Simulation summary

* InGaZnO₄ (amorphous, quench rate = 3 K/ps), Zn atom (bonded to 4 O; 3.75 Å from the defect) at an O vacancy (charge +2; the missing O was bonded to 2 In and 1 Ga; nearest metals In at 2.5 Å, In at 2.6 Å, Ga at 2.6 Å, Ga at 3.2 Å and Zn at 3.2 Å): HSE06 on r2SCAN geometries (remark: such values missed their lab check; a learned potential made the glass) ⁶⁷Zn NMR quadrupolar coupling parameter C_Q 18.6 MHz
* amorphous In-Ga-Zn oxide (In:Ga:Zn = 1:1:4), Zn atom (bonded to 5 O; 3.20 Å from the defect) at an O vacancy (charge 0; the missing O was bonded to 4 Zn; nearest metals Zn at 1.5 Å, Zn at 1.8 Å, Zn at 1.9 Å, Zn at 3.2 Å and Zn at 3.3 Å): HSE06 on r2SCAN geometries (remark: such values missed their lab check; a learned potential made the glass) ⁶⁷Zn NMR quadrupolar coupling parameter C_Q -3.9 MHz
* amorphous InGaZnO_x (In/Ga/Zn molar ratio 5/1/6), Zn atom (bonded to 4 O at 1.90 to 2.01 Å) (the lower in coupling of 2 such), quenched sample no. 4, free of defects: LAK on r2SCAN geometries (remark: such values missed their lab check; a learned potential made the glass; the sign means little, as η is near 1) ⁶⁷Zn NMR quadrupolar coupling parameter C_Q 21.3 MHz
* amorphous In-Ga-Zn oxide (In:Ga:Zn = 4:2:3), Zn atom (bonded to 5 O; to 4 O without the defect; 3.55 Å from the defect) at an O vacancy (charge +2; the missing O was bonded to 2 In, 1 Ga and 1 Zn; nearest metals Zn at 1.8 Å, Ga at 2.5 Å, In at 2.6 Å, In at 2.7 Å and Zn at 3.5 Å): LAK on r2SCAN geometries (remark: such values missed their lab check; a learned potential made the glass; the structure isn't a minimum in HSE06; the sign means little, as η is near 1) ⁶⁷Zn NMR quadrupolar coupling parameter C_Q -18.3 MHz